First-principles data

Q: What does r2SCAN give for tetragonal PbNaSeF (P4/nmm)?
A: The ΔHf is -1.5 eV/atom.

Task: estimate the r2SCAN+D3(BJ) result for SrZn4Ge3 (P4/mmm).
Answer: ΔHf -0.2 eV/atom

Task: estimate the HSE06 result for orthorhombic ZnCa4Te4S (Immm).
Answer: ΔHf -1.5 eV/atom

Task: estimate the r2SCAN result for monoclinic Sn2AgNi3Sb (Cm).
Answer: ΔHf -0.1 eV/atom